Task: estimate the HSE06@PBE result for β-SnF2 [P212121] (+2% uniaxial strain along [100], other dimensions held).
Answer: computed E<sub>g</sub>^dir 4.880 eV

Task: estimate the DFT-PBEsol result for PbCaZrTiO6 [F-43m].
Answer: computed E<sub>g</sub>^dir 2.496 eV